formula & case & method & remark & lower limit of log10 of the uptake rate on Cl-terminated Si over that on SiO2 (400 °C) & lower limit of log10 of the uptake rate on Cl-terminated Si over that on SiO2 (500 °C) & lower limit of log10 of the uptake rate on Cl-terminated Si over that on SiO2 (600 °C) & upper limit of log10 of the uptake rate on Cl-terminated Si over that on SiO2 (400 °C) & upper limit of log10 of the uptake rate on Cl-terminated Si over that on SiO2 (500 °C) & upper limit of log10 of the uptake rate on Cl-terminated Si over that on SiO2 (600 °C) \\
\hline
Cl-passivated Si(100)-2×1 surface (one Cl per dimer atom) relative to amorphous SiO$_2$ with 4.1 OH groups per nm² & initial uptake of AsH3 with no inhibitor, precursor partial pressure 10 Pa & transition-state theory on HSE06-D3(BJ)//r2SCAN+rVV10 (no better than guessing on published processes) & r2SCAN+rVV10 missed its lab check on sticking probabilities; first steps on ideal surfaces, not a film's selectivity; one patch of a glass that a learned potential made; the limits are for a further step that takes 1 s or no time; the slab has a lower form; this approach missed its lab check on selectivity & 6.2 & 5.3 & 4.7 & 10.7 & 9.3 & 8.2 \\